First-principles data

With r2SCAN meta-GGA, we obtain for O vacancy in amorphous Ta2O5 stack with TiN(001) electrodes and 5.2 extra O per nm² (1.9 Å from the terminating plane of the electrode at interface 2, local bonding 1 Ta + 1 Ti, density per area 8.6×10¹³ cm⁻²) (remark: one site in one model; only metastable here; only its sign was checked against measurements) a ΔΦB,n (> 0 when the effective work function increases) of -0.23 eV. Calculations on Ti on Hf's site in a stack of amorphous HfO2 and amorphous SiO2 between TiN(001) electrodes with 1.7 more O per nm² (at interface 1 (electrode/amorphous HfO2), 2.1 Å from the electrode's outer plane, bonded to 1 N and 6 O, 8.6×10¹³ per cm²) with HSE06 hybrid DFT (remark: one site in one model; includes a wider rearrangement of the stack; only its sign was checked against measurements) yield a ΔΦB,n (> 0 when the effective work function increases) of -0.05 eV. With DFT (PBEsol), we obtain for an N vacancy in a stack of monoclinic HfO2(010) between TiN(001) electrodes with 3.7 more O per nm² (outermost electrode layer at interface 1, site coordinated by 5 Ti, 9.4×10¹³ cm⁻²) (remark: one site in one model; only its sign was checked against measurements) a ΔΦB,n (> 0 when the effective work function increases) of 0.06 eV. With HSE06 hybrid DFT, we obtain for H substituting for O in a stack of amorphous HfO2 sandwiched between TaN(001) electrodes, with 4.8 nm⁻² of excess O (1.9 Å from the terminating plane of the electrode at interface 1, local bonding 2 Hf + 1 Ta, density per area 8.0×10¹³ cm⁻²) (remark: one site in one model; the defect moves or rebonds away from this site; only its sign was checked against measurements) a ΔΦB,n (> 0 when the effective work function increases) of 0.08 eV. With LAK, we obtain for substitutional La on the Hf site in the TaC(001)/m-HfO2(001)/TaC(001) metal–insulator–metal stack (2.6 Å from the terminating plane of the electrode at interface 1, local bonding 1 C + 5 O, density per area 7.5×10¹³ cm⁻²) (remark: one site in one model; includes another atom's leaving its site; another form of the defect shifts it differently; only its sign was checked against measurements) a ΔΦB,n (> 0 when the effective work function increases) of 0.39 eV. With DFT (PBEsol), we obtain for interstitial H in a stack of amorphous SiO2 between Pt(111) electrodes (1.7 Å from the electrode's outer plane at interface 1, 9.9×10¹³ per cm²) (remark: one site in one model; only its sign was checked against measurements) a ΔΦB,n (> 0 when the effective work function increases) of -0.03 eV. Calculations on H_i in an m-HfO2(010) stack with Mo(110) electrodes on both sides (interface 1, 1.2 Å from the electrode's surface plane, 9.4×10¹³ /cm²) with LAK (remark: one site in one model; only its sign was checked against measurements) yield a ΔΦB,n (> 0 when the effective work function increases) of 0.00 eV. Calculations on interstitial O in a Ti3AlC(001)/a-HfO2/Ti3AlC(001) stack (interface 2, 1.8 Å from the electrode's surface plane, 7.2×10¹³ /cm²) with DFT (PBEsol) (remark: one site in one model; the oxide holds a little charge at the Fermi level; only its sign was checked against measurements) yield a ΔΦB,n (> 0 when the effective work function increases) of 0.09 eV.